Calculated properties

RPBE//rev-vdW-DF2 predicts that the dissociation step *Rh(CO)2 → *Rh(CO) + *CO on the (110) facet of RhAl terminated by both Al and Rh has an activation barrier from the adsorbed reactant of 0.62 eV. HSE06 on r2SCAN geometries gives an In atom (neighbours O at 2.06, 2.10, 2.13, 2.18 and 2.29 Å; H at 2.18 Å; nearest metal Zn at 3.16 Å; 2.18 Å from the defect) at interstitial H (charge 0; as H on metal; nearest metals Zn at 1.7 Å, In at 2.2 Å, Zn at 2.5 Å, Ga at 2.8 Å and In at 3.1 Å) in amorphous InGaZnO4 of low density (5.24 g/cm³) (remark: a learned potential made the glass; the structure isn't a minimum in HSE06; this form is never the stable one in HSE06) a net s spin on the atom (in its PAW sphere) of -0.005 electrons, a net p spin on the atom (in its PAW sphere) of -0.002 electrons and a net d spin on the atom (in its PAW sphere) of 0.010 electrons. r2SCAN+rVV10 gives Pca2₁ ZrO2 with 6.25% Ti on the cation sites ((111) film at -3% biaxial strain, one quasi-random Zr30Ti2O64 cell) a mean Born effective charge of Ti of 5.24 e, a mean Born effective charge of Zr of 5.39 e and a mean Born effective charge of O of -2.69 e. B2GP-PLYP-D3(BJ)//ωB97X-D3(BJ) predicts that the production of NH2⁻ plus B(NH2) by dissociative attachment of a free electron to vapor-phase B(NH2)2 (remark: not checked against measurements) has a thermochemical threshold energy at 0 K of 3.33 eV. TASK on r2SCAN geometries gives bulk InP (F-43m) in which S substitutes for 6.25% of the P (N_S = 1.2×10²¹ cm⁻³) (periodic array of neutral dopants, at the undoped r2SCAN+rVV10 lattice, no spin-orbit coupling) (remark: the same calculation in HSE06 missed its lab check) a rise of the absorption edge (undoped host with as many electrons in rigid bands) of 0.973 eV, an optical effective mass (undoped host with as many electrons in rigid bands) of 0.311 m_e and a unscreened plasma energy (undoped host with as many electrons in rigid bands) of 2.33 eV. HSE06 on r2SCAN geometries predicts that an H atom (neighbours Zn at 1.71 Å (which has 3 O), Ga at 1.76 Å (4 O); nearest O at 2.45 and 2.56 Å) at an O vacancy holding one H (charge 0; as H on metal; the missing O was bonded to 2 Ga and 2 Zn; nearest metals Zn at 1.7 Å, Ga at 2.1 Å, Zn at 2.4 Å, Ga at 2.5 Å and Ga at 3.5 Å) in amorphous oxide of Ga and Zn in the atomic ratio 2:1 (remark: not checked against measurements; a learned potential made the glass; this form is never the stable one in HSE06) has an isotropic ¹H hyperfine coupling of 2.9 MHz, a principal ¹H hyperfine value (smallest in size) of 1.8 MHz, a principal ¹H hyperfine value (middle in size) of 2.1 MHz and a principal ¹H hyperfine value (largest in size) of 4.8 MHz. B2GP-PLYP-D3(BJ)//ωB97X-D3(BJ) predicts that the reaction Rh(O2CH)3(g) + e⁻ → Rh(O2CH)2⁻(g) + O2CH(g) (remark: not checked against measurements) has a thermochemical threshold energy at 0 K of 1.10 eV. r2SCAN-D4//ωB97X-D3(BJ) gives electron-impact ion-pair formation from gas-phase PH2I giving PH2⁺ and I⁻ (remark: not checked against measurements) a thermochemical threshold energy at 0 K of 9.24 eV. r²SCAN gives glide on (111) with slip vector 1/2[1-10] in cubic silicon carbide (space group F-43m) (in the shuffle set, under 3% tensile strain along the plane's normal, counting the work against that constant stress) a slip vector length of 3.080 Å. r2SCAN+rVV10 gives wurtzite ZnO alloyed with Ca at 8.33% of the cation sites (stress-free, one quasi-random Zn44Ca4O48 cell, single domain) a clamped-ion piezoelectric constant e33 of -0.64 C/m², an internal-strain part of the piezoelectric constant e33 of 2.15 C/m² and a clamped-ion elastic constant C33 of 290 GPa. RPBE//rev-vdW-DF2 predicts that loss of one N atom from adsorbed HCN to the surface, forming CH* and N*, on Si-terminated NiSi2(111) (remark: not checked against measurements) has a reaction energy (each species adsorbed separately) of 0.97 eV. r²SCAN predicts that a Zn atom (bonded to 4 O; 3.30 Å from the defect) at interstitial H (charge -1; as H on metal; nearest metals Zn at 1.7 Å, Zn at 1.8 Å, In at 2.2 Å, Zn at 3.3 Å and Zn at 3.3 Å) in amorphous oxide of In and Zn in the atomic ratio 1:1 (remark: not checked against measurements; a learned potential made the glass; usually not the lowest form at this charge; includes a lasting rearrangement of the glass; without the cell's charged background, about 0.2 eV higher per unit of positive charge; with the core hole its sign may differ) has an initial-state Zn 1s binding-energy shift (relative to its element's mean in the defect-free film) of 0.34 eV and an initial-state Zn 1s binding-energy shift (relative to the same atom without the defect) of 0.14 eV. r2SCAN+rVV10//rev-vdW-DF2 gives the reaction Ru(CH3)Cp(CO)2* + O* → Ru(CH2)Cp(CO)2* + OH* on Ru(0001) (remark: this method puts whole depositions too far uphill) a reaction energy (each species adsorbed separately) of 0.00 eV. binary-encounter-Bethe (BEB) theory on Hartree-Fock orbitals with an ωB97M-V threshold predicts that gaseous AlCl(NHMe) (name: chloro(methylamido)aluminium) (remark: not checked against measurements) has a total electron-impact ionization cross section at 10 eV of 0.341 Å², a total electron-impact ionization cross section at 12 eV of 0.856 Å², a total electron-impact ionization cross section at 15 eV of 2.15 Å², a total electron-impact ionization cross section at 20 eV of 4.79 Å², a total electron-impact ionization cross section at 30 eV of 8.28 Å² and a total electron-impact ionization cross section at 50 eV of 10.9 Å². r²SCAN gives tetragonal Lu1 Sn2 Zn1 (space group P4/nmm) a lattice constant a of 4.285 Å and a lattice constant c of 9.696 Å. DD-RSH-CAM gives the K interstitial in alpha-molybdenum trioxide (remark: a lower state may be missing; the carriers may be the host's own; this method missed its lab check) a transition level above valence band (+1/0) of 3.80 eV and a transition level below conduction band (+1/0) of 0.77 eV. transition-state theory on r2SCAN+rVV10 predicts that the reaction Ru(EtCp)(NC4H4) → RuC11H13N(H)* (in which the surface's O-H bond parts, with what it took from the surface in brackets; Ru(EtCp)(NC4H4) = (ethylcyclopentadienyl)(pyrrolyl)ruthenium) on amorphous Ta2O5 with 4.7×10¹⁴ OH/cm² (1.27 nm² cell, gas at 10 Pa) (remark: this method missed its lab check on sticking probabilities; no saddle was found; one patch of a glass that a learned potential made; the path is probably at a poor site; the product can fall back, so it assumes a further step that takes 1 s; the slab has a lower form) has a log10 of the net rate per site in s⁻¹, ignoring competing reactions (150 °C) of -3.0, a log10 of the net rate per site in s⁻¹, ignoring competing reactions (250 °C) of -2.6, a log10 of the net rate per site in s⁻¹, ignoring competing reactions (350 °C) of -2.5 and a log10 of the net rate per site in s⁻¹, ignoring competing reactions (450 °C) of -3.9. r2SCAN+rVV10 with HSE06 band edges predicts that Sb incorporated on the Mo sublattice in rhombohedral molybdenum disulfide (in the growth that favours it most, with chemical potentials relative to the elements of -0.79 eV for Sb and -2.97 eV for Mo) (remark: not checked against measurements) has a formation energy with Fermi level at valence band top (charge 0) of 3.58 eV, a formation energy with Fermi level at valence band top (charge -1) of 3.89 eV, a formation energy with Fermi level at valence band top (charge -2) of 5.34 eV, a formation energy with Fermi level at valence band top (charge -3) of 7.09 eV and a formation energy with Fermi level in mid gap of 3.18 eV. PBEsol on HSE06 geometries gives C on Si's site next to Ge on Si's site in α-quartz SiO2 (space group P3221) (charge -1, spin 1/2, about C1 symmetry, nucleus: O with 1 Si at 1.58 Å and 1 Ge at 1.80 Å, 1.8 Å from the atom with the most spin) (remark: this charge is never the stable one) an isotropic ¹⁷O hyperfine coupling a of -73.9 MHz, an axial ¹⁷O hyperfine coupling b (A∥ = a + 2b) of -4.22 MHz, a quadrupole coupling eQVzz/h of ¹⁷O of -6.14 MHz and a net spin on the atom (in its Voronoi cell) of 0.032 electrons. ωB97M-V without VV10//ωB97X-D3(BJ) gives gaseous Mo(NtBu)Br (name: bromo(tert-butylimido)molybdenum) a dipole moment of 3.56 D. r²SCAN gives a Ga atom (bonded to 4 O; 3.95 Å from the defect) at an O vacancy holding one H (charge +1; as H on metal; the missing O was bonded to 2 Ga and 1 Zn; nearest metals Ga at 1.8 Å, Ga at 2.1 Å, Ga at 3.2 Å, Zn at 3.4 Å and Zn at 3.4 Å) in amorphous In-Ga-Zn-O (In:Ga:Zn = 1:1:2) (remark: not checked against measurements; a learned potential made the glass; includes a lasting rearrangement of the glass; without the cell's charged background, about 0.2 eV higher per unit of positive charge; with the core hole its sign may differ) an initial-state Ga 1s binding-energy shift (relative to its element's mean in the defect-free film) of -0.21 eV and an initial-state Ga 1s binding-energy shift (relative to the same atom without the defect) of -0.03 eV. rev-vdW-DF2 predicts that CH3CH2C on the silicon-terminated PtSi(011) surface, Miller index referred to axes b < a < c (remark: the surface itself rearranges) has a net Bader charge on the adsorbate of -1.28 e, a work function change on adsorption (one adsorbate per 1.58 nm²) of -0.31 eV and a highest harmonic wavenumber of the adsorbate of 3011 cm-1. r2SCAN-D4//ωB97X-D3(BJ) predicts that the product complex of the gas-phase ligand exchange Ir(acac)(CO)2 + SiH2I2 → IrI(CO)2 + SiH2IOC(CH3)(CHC(CH3)(O)) (singlet; acac: acetylacetonate) (remark: not checked against measurements) has an enthalpy at 298 K relative to the separated reactants of -74.3 kJ/mol. HSE06 (relaxed in HSE06) predicts that an O vacancy holding one H in amorphous In-Ga-Zn oxide (In:Ga:Zn = 2:1:3) (mean over sites) (remark: a learned potential made the glass; not checked against measurements; leaves out levels buried in the valence band, so may be too shallow; some of its traps are shallow in r2SCAN, and may ionise in a larger cell) has a filled Kohn-Sham defect level relative to the conduction band minimum (charge -1) of -0.75 eV.